First-principles data

Calculations on Be1 C1 N2 [I-4m2] (10 GPa) with TPSS yield a calculated E_g (direct) of 3.961 eV.
With GW (G0W0@r2SCAN), we obtain for MgSnO3 (magnesium tin oxide) [P2_1/m] (lattice parameters set to MgGeO3 values) a calculated E_g (direct) of 3.876 eV.
Calculations on Sr4Sb2O [I4mm] (on the lattice of Sr4Bi2O) with r2SCAN meta-GGA yield a calculated E_g (direct) of 1.525 eV.
With DD-r2SCANH, we obtain for ScLu2AlO6 [C2/m] (on the lattice of ScIn2AlO6) a calculated E_g (direct) of 6.561 eV.